| Crystal | Space group | System | Functional | Remark | Result | observed |
|---|---|---|---|---|---|---|
| Cr<sub>4</sub>ZrN<sub>5</sub> | R-3m | - | r²SCAN | - | net magnetic moment μ 0.00 μB per atom | - |
| Ba<sub>7</sub>LaTa<sub>15</sub>TcO<sub>48</sub> | P3 | - | PBE0 | - | E<sub>f</sub> -3.09 eV atom⁻¹ | - |
| LuAgI<sub>4</sub> (11-1) | P2/c | - | r²SCAN | perhaps lowered by a distortion | surface energy γ 0.10 J m-2 | - |
| ζ-V<sub>2</sub>O<sub>5</sub> | C2/m | element: O | r²SCAN+U | - | surface V_O formation energy 1.92 eV | - |
| perovskite GdTiO<sub>3</sub> | - | - | r²SCAN | - | shear modulus 81 GPa; modulus of elasticity 213 GPa | - |
| Ni<sub>9</sub>Al<sub>6</sub>Si<sub>10</sub> | Imm2 | - | r²SCAN | - | E<sub>f</sub> -0.50 eV atom⁻¹ | - |
| A15 Nb<sub>3</sub>Ir | - | - | r²SCAN | - | surface energy of the most stable facet and termination 2.72 J m-2; Ir fraction of the lowest-energy surface in top view 22 % | - |
| Y<sub>5</sub>AgBi<sub>3</sub> | P6<sub>3</sub>/mcm | - | r²SCAN | - | shear modulus 31 GPa; modulus of elasticity 80 GPa | - |
| EuB<sub>2</sub>O<sub>4</sub> | Pbcn | - | r²SCAN | - | calculated density 4.62 g/cc; E<sub>hull</sub> (compound itself excluded from the hull) 11 meV/atom; cohesive energy E<sub>c</sub> 6.57 eV atom⁻¹ | density 4.61 g/cm³ |
| Ni<sub>4</sub>B<sub>3</sub> | P2<sub>1</sub>/c | - | r²SCAN | - | shear modulus 96 GPa; modulus of elasticity 256 GPa | - |
| Ta3CdP2S2 | P-6m2 | - | r²SCAN | - | bulk modulus B 92 GPa | - |
| TaP | I41md | - | r²SCAN | - | net magnetic moment μ 0.00 μB per atom | - |
| IrSiSe | P2<sub>1</sub>/c | - | r²SCAN | - | shear modulus 95 GPa; modulus of elasticity 238 GPa | - |
| Mg<sub>2</sub>Pt<sub>2</sub>SnO<sub>6</sub>(OH)<sub>4</sub> | R-3 | - | HSEsol | - | net magnetic moment μ 0.00 μB per atom | - |
| Cd2Zn4(NH2)3F9 | Pmn21 | - | HSEsol | - | net magnetic moment μ 0.00 μB per atom | - |
| ZnO | - | - | the study of doping limits (r²SCAN, against HSE06's band edges) | - | E<sub>pin</sub>(p-type) − E<sub>VBM</sub> 0.02 eV; n-type doping limit below the CBM -1.86 eV | - |